First-principles data

Si₀.₅Ge₀.₅(100)-(2×1) with one H on each dimer atom, then O added at 6.5 per nm², recoil ejection of SiHO2 from the surface, kick along the outward normal to the group SiHO2 as a whole with ligands that it shared with its neighbours, which has 1 Si-O, 1 O-Ge and 1 O-Si bonds to the surface and whose Si lies 1.21 Å below the highest atom, 1.22 nm² cell at 0 K, one trajectory after a recoil of 16.16 eV
functional: r²SCAN molecular dynamics
rise of the SiHO2 (at 85.15 fs): 3.50 Å
rise of the SiHO2 (at 104.65 fs): 4.04 Å